When gaseous HfCpMe3 (name: (cyclopentadienyl)trimethylhafnium) is calculated with PBE0-D3(BJ)//ωB97X-D3(BJ) (remark: not checked against measurements), the vertical ionization potential is 8.59 eV and the adiabatic ionization potential is 8.21 eV.
When the mean line of the regular Ti atoms inside the electrode in a stack of amorphous ZrO2 layer between (001)-oriented TiN electrodes with an additional 5.2 oxygen atoms per square nanometre is calculated with PBEsol on r²SCAN geometries (remark: one small model of the interface), the site-to-site standard deviation of the initial-state Ti 2p binding energy shift is 0.03 eV.
When single Cr atom on freestanding monolayer 1H-MoSe2 with an O_Se substitutional defect in the upper face (where the adatom comes to rest from above, 2D periodic sheet model with 81 atoms) is calculated with HSE06+rVV10 on r²SCAN+rVV10 geometries, the highest occupied level relative to vacuum on the atom side is -4.21 eV and the LUMO energy referenced to vacuum at the atom-bearing face is -3.82 eV.
When CaZnSn (P63/mmc) (r2SCAN-optimized geometry) is calculated with r²SCAN+SOC, the specific Sharvin conductance, (0001) plane is 0.0339 ×10¹⁵ S/m², the specific Sharvin conductance, (10-10) plane is 0.0725 ×10¹⁵ S/m², the specific Sharvin conductance, (11-20) plane is 0.0742 ×10¹⁵ S/m² and the specific Sharvin conductance, (10-11) plane is 0.0676 ×10¹⁵ S/m².
We ran r²SCAN+rVV10 on a shorted capacitor of wurtzite Al0.67Sc0.33N (0001) between Al(111) electrodes (8 cation planes thick, ordered alloy with zigzag chains of the rarer cation, fcc Al strained to fit the film, abrupt single-domain model, with 1 N removed and 1 O added for each outermost cation at its top interface, polarized away from the top interface) (remark: not checked against measurements) and found that its P⊥ (E = 0, mid-film structure, vs. layered hexagonal) is 109.4 μC/cm2, its D (mid-film) is 110.9 μC/cm2, its strain normal to the interface at the film's mid-thickness, taking bulk with the same in-plane lattice as zero is 0.3 % and its average out-of-plane polar displacement of cations relative to anions in the bulk is 0.50 Å.
We ran r²SCAN+rVV10 on La/Ta co-doped orthorhombic Pbcn HfO2 with 6.25% La and 6.25% Ta on the cation sites (unstressed, disorder represented by a single Hf28La2Ta2O64 quasirandom cell) (remark: not checked against measurements) and found that its minimum pseudocubic lattice parameter is 4.961 Å, its length of the middle pseudocubic axis is 5.201 Å and its longest pseudocubic lattice constant is 5.677 Å.
When an isolated system of one neutral gallium atom and one neutral bromine atom (lowest state found, E(AB) − E(A) − E(B)) is calculated with scalar-relativistic CCSD(T) (remark: not checked against measurements), the interaction energy at a separation of 0.8 Å is 315.1 eV, the interaction energy at a separation of 0.9 Å is 187.3 eV, the interaction energy at a separation of 1 Å is 116.2 eV, the interaction energy at a separation of 1.1 Å is 74.07 eV, the interaction energy at a separation of 1.2 Å is 47.54 eV and the interaction energy at a separation of 1.3 Å is 30.12 eV.
When regular O atom near the a-HfO2/a-InGa3Zn2O8 interface (3.4 Å into the amorphous HfO2 from interface 1, total charge +1, reaction: O-H → H on another O, sought towards the channel's middle) is calculated with HISS + transition-state theory with a kT/h prefactor (remark: one path at one site in one model; an end point may not be fully relaxed; may include a change elsewhere in the stack; the path dips below its end; not checked against measurements), the decadic logarithm of the ZPVE-corrected rate constant of the reverse reaction in s⁻¹ at 125 °C is 3.1 and the decadic logarithm of the ZPVE-corrected rate constant of the reverse reaction in s⁻¹ at 400 °C is 7.3.
When the band of the bend of OH bonded to two Hf (the lower in wavenumber of 2 such; one mode per cell) at the reacting site after the step O-H* + SiMe2(NMe2)2 → O-SiMe2(NMe2)* + HNMe2 on hydroxylated monoclinic HfO2(-111), with 2.3 terminal OH and 2.3 bridging OH per nm² (1.3 nm² cell) is calculated with rev-vdW-DF2 (remark: not checked against measurements; the product may have lower forms), the out-of-plane IR intensity per cell is 2.8 km/mol.
We ran DFT (r2SCAN) on the bcc Mo Σ3 (111)[1-10] symmetric tilt GB with Cu at the boundary (solute coverage 1.45 atoms/nm²) (remark: this method missed its lab check) and found that its lowest segregation energy E_seg,min with respect to the most stable solute site in bulk Mo (negative if bound) is -1.09 eV.
When NiCl2 adsorbed on Si-terminated NiSi2(111) is calculated with rev-vdW-DF2 (remark: this method missed its lab check on binding energies), the harmonic ΔG_ads at 200 °C, 10 Pa is -1.93 eV, the harmonic ΔG_ads at 300 °C, 10 Pa is -1.68 eV and the harmonic ΔG_ads at 400 °C, 10 Pa is -1.43 eV.
When a perovskite cell of 8 CaTiO3 units with co-substitution of 1 Ca by La and 1 O by N (stress-free P1 cell, most stable ordering found, pseudocubic frame with a ≤ b ≤ c) is calculated with r²SCAN+rVV10 (remark: this method missed its lab check; functionals disagree on how polar it is; the cell is polar, so this may be a frozen ferroelectric's response), the frequency of the soft mode polarized along a is 75 cm-1, the soft TO mode frequency for E ∥ b is 93 cm-1, the soft-mode frequency along the c axis is 66 cm-1, the fraction of the a-axis ionic permittivity due to the soft mode is 0.12, the b-axis soft-mode contribution normalized to the b-axis ionic dielectric constant is 0.47 and the soft-mode fraction of the ionic dielectric constant along c is 0.80.
We ran HSE06//r²SCAN+rVV10 on the reaction OH(surface) + 1/2 Br2(g) → Br(surface) + 1/2 O2(g) + 1/2 H2(g) on La2O3 (0001) facet (hexagonal phase, hydroxylated with OH, rearranged) with Br in place of OH at an areal density of 5.0 nm⁻² (1.20 nm² surface cell) (remark: not checked against measurements; a rebuilt layer, which a real surface needn't reach) and found that its average ΔE of reaction over the coverage range from zero to the present coverage is 1.19 eV.
When the gas-phase reaction WCl5 + Si(NH2)(OSiH3)3 → W(NH2)Cl4 + SiCl(OSiH3)3 (second reactant: a molecular model of an amino group on oxide; surface modeled: silicon oxynitride) is calculated with transition-state theory with Eckart tunneling on PBE0-D3(BJ)//ωB97X-D3(BJ) (remark: not checked against measurements; overstated, as the saddle lies below the reactants; strong spin-orbit coupling is left out), the log₁₀ of the second-order rate constant (cm³ molecule⁻¹ s⁻¹) in the infinite-pressure limit at 100 °C is -16.7, the log₁₀ of the second-order rate constant (cm³ molecule⁻¹ s⁻¹) in the infinite-pressure limit at 200 °C is -16.7, the log₁₀ of the second-order rate constant (cm³ molecule⁻¹ s⁻¹) in the infinite-pressure limit at 300 °C is -16.7 and the log₁₀ of the second-order rate constant (cm³ molecule⁻¹ s⁻¹) in the infinite-pressure limit at 400 °C is -16.7.
We ran LAK with a full core hole on r²SCAN geometries on an O atom (neighbours In at 2.10 Å (which has 5 O), In at 2.21 Å (6 O), In at 2.21 Å (6 O); 2.48 Å from the defect) at an O vacancy (charge +2; the missing O was bonded to 3 In; nearest metals In at 2.5 Å, In at 2.7 Å, In at 2.8 Å, In at 2.9 Å and In at 3.6 Å) in In2O3 (amorphous) (remark: such values missed their lab check; a learned potential made the glass) and found that its change in oxygen K-edge X-ray absorption onset energy from that of the same atom without the defect is -0.58 eV and its O K-edge XAS spectral centroid relative to that of the same atom in the absence of the defect is -0.27 eV.
When P incorporated on the Si sublattice complexed with H in an interstitial position in HfSiO4 (I41/amd) (charge -2, C1 symmetry, local vibrational mode: the highest of 2, mainly a stretch of Si-H) is calculated with DFT (r2SCAN) (remark: the structure may be metastable in r2SCAN; rough, as the stretch pulls hard on its neighbours), the change in harmonic wavenumber upon deuteration at the defect's H site is -579.3 cm-1 and the H/D wavenumber ratio in the harmonic approximation on deuteration of the defect is 1.391.